First-principles data

r2SCAN+rVV10 run on otherwise hydrogen-terminated Si(110) surface, band of the bend of SiH bonded to three Si (8 modes per cell) at the reacting site after the step BCl3(g) → BCl2* + Cl* (at two bonded surface atoms (bare Si and bare Si)), in-plane cell area of 1.3 nm² (remark: the product may have lower forms) finished: harmonic vibrational frequency (intensity-weighted average) = 633 cm-1, ω_harm (D in place of H) = 470 cm-1
r2SCAN+rVV10 run on alpha-cristobalite SiO2 (101) surface carrying 4.9 × 10¹⁴ single silanols/cm², loss peak (mostly the umbrella of CH3 bonded to Si) in the infrared difference spectrum (after less before, reacting groups only, field normal to the surface, 20 cm-1 line width) of the step O-SiMe3* + SiCl4 → O-SiCl3* + SiMe3Cl (earlier: SiMe3(NMe2) binds at O-H and loses NMe2 as HNMe2), in-plane cell area of 1.6 nm² (remark: such values missed their lab check in r2SCAN+rVV10; the product may have lower forms) finished: band position (harmonic approximation) = 1275 cm-1
r2SCAN+rVV10 run on H–Ge(100)(2×1) with one Ge–H bond per dimer atom, band of the C-H stretch of CH3 bonded to N (the higher in wavenumber of 2 such; one mode per cell) at the reacting site after the step Ge-H* + Hf(NEtMe)4 → Ge-NEtMe* + HfH(NEtMe)3, in-plane cell area of 1.3 nm² (remark: the product may have lower forms) finished: band position (harmonic approximation) = 3031 cm-1, anharmonic vibrational frequency in the Morse approximation = 2893 cm-1, ω_harm (D in place of H) = 2233 cm-1
PBEsol run on (0001)-oriented β-Si3N4 with 6.0 NH2 and 6.0 NH surface species per nm², band of the twist of NH2 bonded to Hf and Si (mixed with the rock of NH2 bonded to Hf and Si; Si-N stretch of NH2 bonded to Si; the 2nd highest in wavenumber of 3 such; one mode per cell) at the reacting site after the step N-H* + HfBr4 → N-HfBr3* + HBr, in-plane cell area of 1.5 nm² (remark: such values missed their lab check in r2SCAN+rVV10; the product may have lower forms) finished: band position (harmonic approximation) = 848 cm-1